ωB97X-D3(BJ) gives the HN(CH3)2 + Si(OCH3)(OSiH3)3 → Si(OH)(OSiH3)3 + N(CH3)3 transition state (gas phase) (singlet path; second reactant: a molecular model of a methoxy group; surface modeled: silica) a length of the breaking H–N bond of 1.01 Å, an order of the breaking hydrogen-nitrogen bond from Mayer analysis of 0.94, a length of the breaking C–O bond of 2.00 Å, an order of the breaking carbon-oxygen bond from Mayer analysis of 0.38, a d(H–O) of the forming bond of 1.90 Å and a Mayer bond order between the bond-forming H and O atoms of 0.04.
ωB97M-V//ωB97X-D3(BJ) predicts that gaseous WCl5(PMe3) (name: pentachloro(trimethylphosphine)tungsten) (remark: not checked against measurements) has a vertical electron affinity of 3.00 eV and an AEA of 3.32 eV.